a 6-atom Rh cluster on bare wurtzite ZnO(10-10), lowest form found, unreacted with the surface | HSE06+D3(BJ)//r2SCAN+rVV10 (remark: the same calculation in r2SCAN+rVV10 missed its lab check; the intact adatom is only metastable; rests on an intact structure that is metastable against reacting with the surface; the program warned about an electronic state) | E_b/n relative to isolated adatoms (positive = attractive) 1.19 eV
alpha-aluminum oxide (No. 167), diffusion of interstitial hafnium, path: the lowest for long-range travel along one line, charge +2 | HSE06 hybrid DFT (remark: not checked against measurements) | E_m 2.76 eV | pressure derivative of the migration barrier, dE_m/dP 0.5 Å3 | rate of change of the diffusion barrier with equibiaxial tensile strain in the (001) plane -85 meV/% | smallest signed change in migration barrier per unit tensile strain over all orientations, uniaxial stress along [100] -89 meV/% | maximum strain derivative of the migration barrier over orientations, uniaxial stress along [100] (tensile strain positive) 28 meV/%
3C-silicon carbide, nitrogen–vacancy defect pair (N_{C}–V_{Si}), most stable configuration of each charge state | HSE06 hybrid DFT (remark: the spin is unsure; a charge isn't stable at this strain; not checked against measurements) | change in defect formation energy at +2% biaxial strain in the (001) plane, most favorable orientation, charge state +1, Fermi level at the VBM 46 meV
α-cristobalite SiO₂(101) surface with 4.9 single silanol groups per nm², band of the O-H stretch of OH bonded to Si (one mode per cell) at the reacting site after the step Ta-O-H* + HfCl4 → Ta-O-HfCl3* + HCl (earlier: TaCl5 binds at O-H and loses Cl as HCl, then H2O replaces the grafted group's Cl with OH, releasing HCl (four times)), simulation cell of 1.6 nm² | rev-vdW-DF2 (remark: the product may have lower forms) | mean bond length ⟨r⟩ of the stretching bonds 0.974 Å
Ti(0001) with 3.4×10¹⁴ cm⁻² F adsorbed on the terrace, etch step *TiF + *F → TiF2(g) (the Ti is an adatom, and takes F from the terrace), cell area 1.19 nm² | r2SCAN+rVV10 (remark: not checked against measurements; r2SCAN+rVV10's magnetism here may be an artefact; the open-shell product is less sure) | net reaction energy after product desorption 4.30 eV | desorption energy (E_des) of the gas-phase product 4.05 eV | negative of the adsorption energy of the gaseous product in its most stable adsorbed form found 4.16 eV
product complex of the gas-phase ligand exchange Mo(N(CH3)2)4 + AlCl3 → Mo(N(CH3)2)3Cl + Al(N(CH3)2)Cl2, singlet state | PW6B95-D3(BJ)//ωB97X-D3(BJ) (ωB97X-V for some structures) (remark: not checked against measurements; spin-contaminated) | enthalpy relative to the separated reactants at 298 K -183.8 kJ mol⁻¹
polar orthorhombic (Pca21) HfO2 with Nd on 6.25% of the cation sites and compensating vacancies on 1.56% of the O sites, (001) film at -2% biaxial strain, one quasi-random Hf30Nd2O63 cell, uniform polarization reversal with oxygen crossing the cation planes, through Pbcm | DFT (PBEsol) (remark: the same calculation in r2SCAN+rVV10 missed its lab check; real films switch at far lower fields) | E_c,int from the path's maximum slope, forward direction 19.1 MV/cm | intrinsic coercive field for backward switching, from the steepest slope of the energy path 18.4 MV/cm
hexagonal molybdenum phosphide (MoP) (No. 187), osmium diffusion via vacancies, substitutional on the P site, paired with V_P | RPBE on r2SCAN geometries (remark: not checked against measurements; the host rearranges differently round the pair and the lone vacancy) | solute–vacancy binding energy (positive = attractive) 0.90 eV
cubic boron nitride (BN) (No. 216), manganese incorporated on the boron sublattice, charge -1, spin 5/2, about Td symmetry, nucleus: Mn with 4 N at 1.86 Å, part of the defect and with the most spin | PBEsol on HSE06 geometries (remark: not checked against measurements) | e²Qq/h (⁵⁵Mn) 0.00 MHz
H* on Al-terminated RuAl(100) pre-covered with 16.7 H nm⁻², A = 1.07 nm² | rev-vdW-DF2 (remark: the layer rearranges into a higher form than its reference, and a lower one may exist) | net atoms-in-molecules (AIM) charge of the adsorbate -0.72 e | work function change upon adsorption, ΔΦ -0.06 eV | highest adsorbate normal-mode frequency (harmonic approximation) 1781 1/cm
cubic rhodium metal (Rh) (No. 225), freestanding (110) thin film (t = 1.21 nm), 9 layers of atoms, upper face decorated with ordered hydrogen adatoms (9.8 nm⁻²), J ∥ [1-10], T = 300 K, decomposed by projected weight in spheres around the atoms | r2SCAN meta-GGA (remark: magnetic here, unlike the bulk, perhaps spuriously; functionals differ widely on its moments) | G_ads/G_total (ballistic, adsorbed H) 0.2 % | layer-resolved ballistic conductance fraction (layer 1 from the top) 13.5 % | layer-resolved ballistic conductance fraction (layer 2 from the top) 12.4 % | layer-resolved ballistic conductance fraction (layer 3 from the top) 10.7 % | layer-resolved ballistic conductance fraction (layer 4 from the top) 10.1 % | layer-resolved ballistic conductance fraction (layer 5 from the top) 10.5 %
tetragonal tantalum metal (Ta) (No. 136), diffusion of interstitial hydrogen, top of the minimum-energy path for diffusion along [001], 3 Ta in the first coordination shell of H | r2SCAN meta-GGA | vibrational quantum of H for the lower of two modes orthogonal to the reaction coordinate (rigid host) 195 meV | vibrational quantum of H for the higher of two modes orthogonal to the reaction coordinate (rigid host) 228 meV